Ir(111) surface with a 1/4 ML (2×2) oxygen overlayer in fcc hollow sites, N atom (bonded to 2 C and Hf; N-C 1.45 Å, N-Hf 2.09 Å) of intact adsorbed HfCp(NMe2)3, areal coverage of 0.98 per square nanometer | r²SCAN+rVV10 | perpendicular height above the outermost heavy atom of the adsorbate-free substrate: 4.2 Å
bare alpha-Al₂O₃ (0001), Cl atom (in Cl3Hf; bonded to Hf, and to Al of the surface; Cl-Hf 2.60 Å, Cl-surface Al 2.24 Å) of the adsorbed product of the step HfCl4 → HfCl3* + Cl*, areal coverage of 0.73 per square nanometer | r²SCAN+rVV10 (remark: the product may have lower forms) | perpendicular height above the outermost heavy atom of the adsorbate-free substrate: 2.5 Å
pristine NiSi(010) in the Pnma setting with b as the smallest lattice parameter, F atom (in F5W; bonded to W; F-W 1.89 Å) of reacted WF6 (split into F5W (on Si) and F (on Si)), areal coverage of 0.89 per square nanometer | r²SCAN+rVV10 (remark: the thin slab distorts; the surface is metastable, as it has a lower form; other products may be lower) | perpendicular height above the outermost heavy atom of the adsorbate-free substrate: 2.0 Å
pristine ruthenium (0001) substrate, C atom (bonded to F and 2 C, and to Ru of the surface; C-F 1.41 Å, C-C 1.44 to 1.47 Å, C-surface Ru 2.14 Å) of intact adsorbed hexafluorobutadiene, areal coverage of 0.99 per square nanometer | r²SCAN+rVV10 | perpendicular height above the outermost heavy atom of the adsorbate-free substrate: 2.0 Å
pristine (1̄11) facet of m-ZrO₂, Cl atom (in Cl4Si2; bonded to Si; Cl-Si 2.03 Å; one of 2 alike) of reacted Si2Cl6 (split into Cl4Si2 (on O and Zr) and 2 × Cl (on Zr)), areal coverage of 0.75 per square nanometer | r²SCAN+rVV10 (remark: other products may be lower) | perpendicular height above the outermost heavy atom of the adsorbate-free substrate: 3.0 Å
OH-terminated m-HfO₂(1̄11) (terminal OH: 2.3 nm⁻², bridging OH: 2.3 nm⁻²), N atom (in C4H11HfN2; bonded to 2 C and Hf, and to Hf of the surface; N-C 1.47 to 1.48 Å, N-Hf 2.16 Å, N-surface Hf 2.55 Å) of the adsorbed product of the step O-Hf(NMe2)3* → O-Hf(NMe2)(NMeCH2)* + HNMe2 (earlier: Hf(NMe2)4 binds at O-H and loses NMe2 as HNMe2), areal coverage of 0.76 per square nanometer | r²SCAN+rVV10 (remark: the product may have lower forms) | perpendicular height above the outermost heavy atom of the adsorbate-free substrate: 0.9 Å